Simulation summary

tetragonal CoSe by r²SCAN => density 5.92 g/cm³, energy above competing phases 94 meV/atom, cohesive energy 3.84 eV/atom, states at Fermi level 0.78 per eV per atom; vs experimental value: CoSe (P63/mmc): cohesive energy = 721 kJ/mol (heats of formation); CoSe (phase not stated): density = 7.65 g/cm³ (hexagonal)